layered hexagonal Al0.67Sc0.33N doped with 4.17 cat% In, held flat, 0 GPa, Al30Sc16In2N48 quasirandom supercell, single configuration by r²SCAN+rVV10 -> ECN of Al 4.5, mean interatomic distance from Al to its bonded neighbors 1.977 angstrom, ECN of Sc 4.9, mean interatomic distance from Sc to its bonded neighbors 2.114 angstrom, ECN of In 4.9, mean interatomic distance from In to its bonded neighbors 2.167 angstrom
monoclinic ZrO2, H_{i}–F_{i} center, charge -1, spin 1/2, about C1 symmetry, nucleus: O with 4 Zr at 2.15 to 2.28 Å, 2.17 Å from the atom with the most spin by r²SCAN on HSE06 geometries (remark: this charge is never the stable one; in a test radical the isotropic part was over 25% off the all-electron value) -> isotropic part of the ¹⁷O hyperfine tensor -3.27 MHz, anisotropic part b of the ¹⁷O hyperfine interaction (A∥ = a_iso + 2b) -5.76 MHz
O-deficient site (V_O) with 2 F added, close to the a-Al2O3/a-In3GaZn2O8 interface, 0.4 Å deep in a-Al2O3, measured from interface 1 by HISS (remark: one site in one model; shallow levels aren't counted) -> stable charge state q for any EF in the a-In3GaZn2O8 gap 0.00 e
bare TiSi2(001) in the C54 phase, reaction RuCp2 → C10H9Ru* + H* (by C-H scission, with further changes of bonds; RuCp2 = bis(cyclopentadienyl)ruthenium), slab cell with a surface area of 1.57 nm² by r²SCAN+rVV10 (remark: this method missed its lab check on barriers; a higher saddle may lie on the way; includes a rearrangement of the surface; other bonds change too; the adsorbed molecule has a nearly broken bond; the slab has a lower form) -> barrier height measured from the adsorbed state 0.33 eV